Formula & Symmetry & Functional & Remark & Result \\
\hline
Sc3InAl2N6 & Cm & BLYP & doubtful: it includes the strain energy of another functional's geometry & ΔEf -1.44 eV/atom \\
InAl2GaO6 & R3 & PBE+D3(BJ) & - & electron effective mass m* 0.30 m_e \\